Calculated properties

Crystal & Space group & Case & Method & Remark & Result \\
\hline
β-N4Si3 & - & iron-on-silicon substitution, charge +1, spin 5/2, about Cs symmetry, nucleus: N with 2 Si at 1.74 Å and 1 Fe at 1.85 Å, 1.85 Å from the atom with the most spin & DFT-HSE06 & a state with opposed spins is lower; not HSE06's ground state & isotropic ¹⁴N hyperfine coupling a 2.25 MHz; axial ¹⁴N hyperfine coupling b (A∥ = a + 2b) -3.39 MHz; quadrupole coupling eQVzz/h of ¹⁴N 2.94 MHz; field-gradient asymmetry η 0.78; net spin on the atom (in its Voronoi cell) -0.183 electrons; net p spin on the atom (in its PAW sphere) -0.150 electrons \\
wurtzite GaN & P63mc & Ti on Ga's site, charge 0, spin 1/2, about Cs symmetry, nucleus: N with 3 Ga at 1.93 to 1.96 Å and 1 Ti at 1.99 Å, 1.99 Å from the atom with the most spin & DD-PBE0 on HSE06 geometries & - & isotropic ¹⁴N hyperfine coupling a -3.56 MHz; axial ¹⁴N hyperfine coupling b (A∥ = a + 2b) 0.30 MHz; quadrupole coupling eQVzz/h of ¹⁴N -1.76 MHz; net spin on the atom (in its Voronoi cell) 0.006 electrons \\
wurtzite AlN & P63mc & Mg on Al's site, charge 0, spin 1/2, about C3v symmetry, nucleus: N with 3 Al at 1.91 Å and 1 Mg at 2.25 Å, with the most spin & DD-PBE0 on HSE06 geometries & - & isotropic ¹⁴N hyperfine coupling a 16.2 MHz; axial ¹⁴N hyperfine coupling b (A∥ = a + 2b) 31.2 MHz; quadrupole coupling eQVzz/h of ¹⁴N 5.18 MHz; net spin on the atom (in its Voronoi cell) 0.658 electrons \\
Si2N2O & Cmc21 & vacancy of O next to a vacancy of Si, charge -1, spin 1/2, about C1 symmetry, nucleus: N with 2 Si at 1.63 Å, 3.05 Å from the atom with the most spin & r2SCAN on HSE06 geometries & in a test radical the isotropic part was over 25% off the all-electron value & isotropic ¹⁴N hyperfine coupling a 13.3 MHz; axial ¹⁴N hyperfine coupling b (A∥ = a + 2b) 2.58 MHz \\